| formula | symmetry | case | experimental value | method | remark | result |
|---|---|---|---|---|---|---|
| WMo2Ta | P4/mmm | - | - | r²SCAN | - | computed bandgap energy 0.00 eV |
| Mg-Zr-Au compound MgZr₂Au | No. 99 | - | - | rSCAN | doubtful: it includes the strain energy of another functional's geometry | formation energy per atom -0.35 eV per atom |
| LiS₂ (lithium sulfide) | No. 14 | - | - | rMS-RPBEl | - | computed min. direct gap 0.888 eV |
| ZrNbAs (zirconium niobium arsenide) | No. 139 | +1.6% (001) biaxial strain, out-of-plane dimension fixed | - | TM | - | density of states within about 0.2 eV of the Fermi energy 0.540 states/eV per atom; energy relative to the unstrained structure 9.860 meV/atom; half-trace of the in-plane stress tensor (compression negative) 5.567 GPa |
| digallium pentatelluride (Ga₂Te₅) | No. 87 | - | - | r²SCAN | - | volume per atom 32.8 A^3/atom |
| CuPtB2 | I-4m2 | at 4.5 GPa | - | PBEsol | - | min. optical phonon freq. at Γ (imag. as negative) 107.3 cm⁻¹ |
| Cd₂OSe | No. 156 | under 1 GPa pressure | - | mTASK | doubtful: so small a gap may close between the k-points | computed bandgap energy 0.02 eV |
| PtPbS (platinum lead sulfide) | No. 29 | keeping the PtSnS lattice | - | HLE17 | - | computed bandgap energy 0.00 eV |
| Dy₂Ni₂Te (dysprosium nickel telluride) | No. 187 | - | - | PBEsol | - | magnetic moment 1.92 μ_B/atom |
| SrPdRhGe₂ (strontium palladium rhodium germanide) | No. 119 | keeping the CaPdRhGe₂ lattice | - | r²SCAN | - | mean NN distance 2.614 angstrom; mean bond length between the Sr site and its 16 nearest neighbours 3.283 angstrom |
| BaGaSi (barium gallium silicide) | No. 187 | - | - | GAM | - | volume per atom 27.8 A^3/atom |
| PbSSeSn | No. 10 | ε_biax = +0.8% in the (010) plane | - | MACE-MPA-0 (machine-learned potential) | - | volume per atom 27.9 A^3/atom |
| ScCu₅S (scandium copper sulfide) | No. 123 | keeping the ScPd₅S lattice | - | HSE06 | - | computed bandgap energy 0.00 eV |
| magnesium telluride (MgTe) | No. 166 | ε_biax = -0.5% in the (0001) plane | - | LDA | without LO-TO splitting | highest Γ-point phonon frequency 273 cm⁻¹ |
| Al₃Bi₂Ga₃P₄ | No. 25 | - | - | DD-RSH-CAM | - | computed min. direct gap 0.793 eV |
| AsPS₆Sr₂ | No. 146 | - | - | r2SCAN+D3(BJ) | - | electron effective mass m* 0.98 m_e |
| CdGeNa₂Se₄ | No. 82 | - | - | rev-vdW-DF2 | - | computed bandgap energy 1.46 eV |
| Ti-Ni-Au compound Ti₄NiAu | No. 123 | - | - | HSE06 | - | min. optical phonon freq. at Γ (imag. as negative) 86.81 cm⁻¹ |
| MgCdSn2As4 | I-4 | - | - | r²SCAN | - | electron effective mass m* 0.05 m_e |
| Ca2PbSe3 | P-3m1 | - | - | PBEsol | - | min. optical phonon freq. at Γ (imag. as negative) 57.50 cm⁻¹; relative permittivity εr (electronic contribution, averaged over directions) 7.799; average lattice thermal conductivity at 300 K 2.225 W/(m·K); in-plane (⊥ c) lattice thermal conductivity at 300 K 2.367 W/(m·K); c-axis κ_lat at 300 K 1.940 W/(m·K); average lattice thermal conductivity of the isotopically pure crystal at 300 K 2.257 W/(m·K) |
| wurtzite aluminium phosphide | No. 186 | - | AlP (zincblende, F-43m): thermal conductivity 0.9 W/(cm K), or 90 W/(m K), thermal conductivity 90 W/(m K) (298 K) | r²SCAN | - | min. optical phonon freq. at Γ (imag. as negative) 112.0 cm⁻¹; average lattice thermal conductivity at 300 K 98.60 W/(m·K); in-plane (⊥ c) lattice thermal conductivity at 300 K 101.5 W/(m·K); c-axis κ_lat at 300 K 92.88 W/(m·K); average lattice thermal conductivity of the isotopically pure crystal at 300 K 98.60 W/(m·K) |
| HfPt₃S₃Se₅ | No. 6 | - | - | PET-OMAD-S+D3(BJ) (machine-learned potential) | doubtful: it relaxed to a cell whose proportions differ from the given one's by over 8%; without LO-TO splitting | highest Γ-point phonon frequency 362 cm⁻¹ |
| YPt₃Ge (yttrium platinum germanide) | No. 99 | - | - | HSE06 | - | density of states within about 0.2 eV of the Fermi energy 0.336 states/eV per atom; isotropic shear modulus μ (Hill approximation) 57.65 GPa; polycrystalline Young's modulus (Hill) 151.6 GPa; second-order elastic constant C11 214.0 GPa; second-order elastic constant C12 105.3 GPa; second-order elastic constant C13 94.10 GPa |
| CHfNZr | No. 119 | - | - | MACE-MPA-0 (machine-learned potential) | - | volume per atom 12.3 A^3/atom |
| Ba2CaBi2 | P-3m1 | - | - | MN12-L | doubtful: the gap is so narrow that the bands may be inverted | electron effective mass m* 0.12 m_e |
| Be₂Mg₂SeTe₃ | No. 115 | - | - | HSE06 | - | volume per atom 26.0 A^3/atom |
| Al₅As₄In₂Sb₃ | No. 160 | - | - | revPBE0+SOC | - | computed bandgap energy 0.72 eV |
| Mg₄S₃Se₂Zn | No. 160 | - | - | LDA+U | - | computed min. direct gap 2.444 eV |
| Y-Ru-Zn compound YRuZn | No. 187 | - | - | vdW-DF2 | - | computed bandgap energy 0.00 eV |
| La₃AgN₃ (lanthanum silver nitride) | No. 123 | - | - | PET-OMat-S (machine-learned potential) | - | isotropic shear modulus μ (Hill approximation) 51.17 GPa; polycrystalline Young's modulus (Hill) 131.8 GPa; second-order elastic constant C11 166.9 GPa; second-order elastic constant C12 75.00 GPa; second-order elastic constant C13 63.48 GPa; second-order elastic constant C33 192.8 GPa |
| Hf-V-Pd compound HfV₂Pd₂ | No. 63 | - | - | MACE-MPA-0 (machine-learned potential) | - | volume per atom 15.7 A^3/atom |
| Ni9Cu2Ag | C2/m | - | - | EAM (force field) | - | isotropic shear modulus μ (Hill approximation) 60.99 GPa; polycrystalline Young's modulus (Hill) 159.4 GPa; max. Γ phonon freq. (computed cell) 300.2 cm⁻¹; enthalpy of mixing ΔH_mix from the R3̄m end members Ni₃Cu and Ni₃Ag 11.06 meV/atom; Poisson's ratio (Voigt–Reuss–Hill average) 0.307; polycrystalline longitudinal sound velocity 4.912 km/s |